Calculated properties

bare W(110) surface, reaction C2H5S* + H2O → EtSH + OH* at a full inhibitor layer of ethanethiol (bound by EtSH → C2H5S* + ½ H2; 6.1 per nm²), supercell area of 1.48 nm²
functional: r2SCAN+rVV10
d_TS(H–S) of the bond formed in the reaction: 1.56 Å
O–H separation at the saddle point for the bond that breaks: 1.26 Å
S-W interatomic distance at the TS geometry (min. of 3 bonds broken in the reaction): 2.45 Å
longest sulfur–tungsten distance in the transition state among the 3 such bonds broken in the reaction: 3.22 Å
lower bound on the imaginary frequency of the transition state: 896 cm-1
zero-point energy correction to the transition-state energy relative to the separated reactants: -0.01 eV

aminated monoclinic HfO2(001), with 3.8 bridging NH2 and 3.8 bridging OH per nm², reaction C4H9S* + H* → BuSH at a full inhibitor layer of butanethiol (bound by BuSH + NH2* → C4H9S* + NH3; 3.8 per nm²), 1.06 nm² cell
functional: r2SCAN+rVV10
remark: the slab has a lower form
d_TS(H–S) of the bond formed in the reaction: 1.52 Å
O–H separation at the saddle point for the bond that breaks: 1.40 Å
shorter of the two scissile sulfur–hafnium bond distances at the transition state: 2.80 Å
sulfur–hafnium distance in the transition state for the longer of the two such bonds broken in the reaction: 3.83 Å
lower bound on the imaginary frequency of the transition state: 774 cm-1
zero-point vibrational energy correction to the reaction barrier: -0.15 eV